- Ti3Nb2Al2C3 in R3m, v_C (q = 0) (site 3 of 3), 40-atom cell: r2SCAN density of states N(E) averaged over approximately EF ± 0.4 eV 0.413 states/eV per atom
- MgYCu4 in F-43m, Pt_Cu, 1 in 16: HSE06 density of states N(E) averaged over approximately EF ± 0.4 eV 0.383 states/eV per atom
- CaYPd4Al2 in P-6m2, La_Y, 1 in 4: HSE06 density of states N(E) averaged over approximately EF ± 0.4 eV 0.423 states/eV per atom
- MgLaPt in P31m, neutral C interstitial, 27-atom cell: HSE12s density of states N(E) averaged over approximately EF ± 0.4 eV 0.561 states/eV per atom
- Hf2TaSSe5, neutral Hf vacancy (next to 2 S and 4 Se) in a sheet, 27-atom cell: r2SCAN (remark: doubtful) density of states N(E) averaged over approximately EF ± 0.4 eV 0.243 states/eV per atom
- Cr2GaC MAX phase in P63/mmc, Ca substituting for Cr, 1 in 16: r2SCAN+rVV10 density of states N(E) averaged over approximately EF ± 0.4 eV 0.637 states/eV per atom, spin polarisation near the Fermi level 50.01 %, total spin moment per cell 28.16 μ_B, largest local spin magnetic moment μ_spin 2.168 μ_B
- Ti2InN in P63/mmc, Sn_In, 1 in 8: HSE06 density of states N(E) averaged over approximately EF ± 0.4 eV 0.365 states/eV per atom
- HfCoGe in P4/nmm, neutral Co vacancy, 24-atom cell: WC density of states N(E) averaged over approximately EF ± 0.4 eV 0.693 states/eV per atom